a-SiO2 with a surface OH coverage of 4.1 per nm², tricarbonyl(trimethylenemethane)ruthenium adsorbed on a full inhibitor layer of CF3COOH (bound by CF3COOH + OH* → C2O2F3* + H2O; 3.4 per nm²), less one molecule per cell,, 1.45 nm² supercell
functional: transition-state theory on HSE06-D3(BJ)//r2SCAN+rVV10
remark: not checked against measurements; one patch of a glass that a learned potential made; the slab has a lower form; with estimated vibrations
Arrhenius parameter Ea of molecular desorption at 250 °C: 0.48 eV
150 °C rate constant for desorption as the intact molecule, as log10(k/s⁻¹): 11.8
250 °C rate constant for desorption as the intact molecule, as log10(k/s⁻¹): 12.9

amorphous HfO2 with 6.7 OH per nm², (cyclopentadienyl)tris(dimethylamido)hafnium adsorbed on a full inhibitor layer of benzenethiol (bound by PhSH + OH* → C6H5S* + H2O; 4.2 per nm²), less one molecule per cell,, 1.19 nm² cell
functional: transition-state theory on optB88-vdW//r2SCAN+rVV10
remark: not checked against measurements; one patch of a glass that a learned potential made; with estimated vibrations
Arrhenius parameter Ea of molecular desorption at 250 °C: 1.06 eV
150 °C rate constant for desorption as the intact molecule, as log10(k/s⁻¹): 6.4
250 °C rate constant for desorption as the intact molecule, as log10(k/s⁻¹): 8.9
350 °C rate constant for desorption as the intact molecule, as log10(k/s⁻¹): 10.5

bare Ru(0001), tetrakis(dimethylamido)hafnium adsorbed on a full inhibitor layer of pivalic acid (bound by tBuCOOH → C5H9O2* + ½ H2; 3.8 per nm²), less one molecule per cell,, 1.57 nm² cell
functional: transition-state theory on optB88-vdW//r2SCAN+rVV10
remark: not checked against measurements; with estimated vibrations
Arrhenius parameter Ea of molecular desorption at 250 °C: 1.16 eV
150 °C rate constant for desorption as the intact molecule, as log10(k/s⁻¹): 5.3
250 °C rate constant for desorption as the intact molecule, as log10(k/s⁻¹): 8.0
350 °C rate constant for desorption as the intact molecule, as log10(k/s⁻¹): 9.7

NH2/NH-terminated amorphous Si3N4 (4.3 NH2/nm², 4.3 NH/nm²), SiH2I2 adsorbed, 1.16 nm² supercell
functional: transition-state theory on ωB97M-V//r2SCAN+rVV10
remark: not checked against measurements; one patch of a glass that a learned potential made; the adsorbed molecule has a nearly broken bond; the slab has a lower form
Arrhenius parameter Ea of molecular desorption at 250 °C: 1.00 eV
150 °C rate constant for desorption as the intact molecule, as log10(k/s⁻¹): 5.8
250 °C rate constant for desorption as the intact molecule, as log10(k/s⁻¹): 8.1
350 °C rate constant for desorption as the intact molecule, as log10(k/s⁻¹): 9.6
450 °C rate constant for desorption as the intact molecule, as log10(k/s⁻¹): 10.7

a-Al2O3 with a surface OH coverage of 7.2 per nm², MoCl5 adsorbed on a full inhibitor layer of acetylacetone (enol) (bound by Hacac + OH* → C5H7O2* + H2O; 3.6 per nm²), 1.11 nm² supercell
functional: transition-state theory on HSE06-D3(BJ)//r2SCAN+rVV10
remark: not checked against measurements; one patch of a glass that a learned potential made; the adsorbed precursor is ionized, so this holds only at about one per cell; the slab has a lower form; with estimated vibrations
Arrhenius parameter Ea of molecular desorption at 400 °C: 0.82 eV
250 °C rate constant for desorption as the intact molecule, as log10(k/s⁻¹): 8.6
400 °C rate constant for desorption as the intact molecule, as log10(k/s⁻¹): 10.4
550 °C rate constant for desorption as the intact molecule, as log10(k/s⁻¹): 11.5

clean W(110) surface, MoOCl4 adsorbed on a full inhibitor layer of 3-hexyne (bound by hexyne → C6H9* + ½ H2; 3.4 per nm²), 1.48 nm² supercell
functional: transition-state theory on optB88-vdW//r2SCAN+rVV10
remark: not checked against measurements; each molecule is taken to wait as the bound ion; the adsorbed precursor is ionized, so this holds only at about one per cell; with estimated vibrations
Arrhenius parameter Ea of molecular desorption at 400 °C: 1.50 eV
250 °C rate constant for desorption as the intact molecule, as log10(k/s⁻¹): 2.1
400 °C rate constant for desorption as the intact molecule, as log10(k/s⁻¹): 5.3
550 °C rate constant for desorption as the intact molecule, as log10(k/s⁻¹): 7.4

bare TiN(100) surface, WCl5 adsorbed, 1.16 nm² supercell
functional: transition-state theory on optB88-vdW//r2SCAN+rVV10
remark: not checked against measurements
Arrhenius parameter Ea of molecular desorption at 250 °C: 5.22 eV
150 °C rate constant for desorption as the intact molecule, as log10(k/s⁻¹): -42.7
250 °C rate constant for desorption as the intact molecule, as log10(k/s⁻¹): -30.8
350 °C rate constant for desorption as the intact molecule, as log10(k/s⁻¹): -22.8
450 °C rate constant for desorption as the intact molecule, as log10(k/s⁻¹): -17.0

clean Mo(110) surface, MoO2Cl2 adsorbed on a full inhibitor layer of pyrrole (bound by pyrrole → C4H4N* + ½ H2; 4.6 per nm²), less one molecule per cell,, 1.54 nm² supercell
functional: transition-state theory on rev-vdW-DF2//r2SCAN+rVV10
remark: not checked against measurements; the inhibitors move aside, over an unknown barrier; with estimated vibrations
Arrhenius parameter Ea of molecular desorption at 400 °C: 3.85 eV
250 °C rate constant for desorption as the intact molecule, as log10(k/s⁻¹): -18.9
400 °C rate constant for desorption as the intact molecule, as log10(k/s⁻¹): -10.6
550 °C rate constant for desorption as the intact molecule, as log10(k/s⁻¹): -5.4